First-principles data

1. titanium diboride in P6/mmm, Ru-on-B substitution: RPBE on r2SCAN geometries (remark: not checked against measurements; may not be converged with the cell's size) solution energy of Ru relative to bulk Ru and bulk B 7.07 eV
2. silicon, defect pair of a lattice vacancy and a lattice vacancy, charge -1, spin 1/2, about Cs symmetry, nucleus: Si with 4 Si at 2.36 Å, 9.69 Å from the atom with the most spin: DD-PBE0 on HSE06 geometries (remark: the ground state is unsure; may not be the lowest state of this charge; may be spin-contaminated; not the lowest state that a search found) Voronoi spin population of the atom -0.025 electrons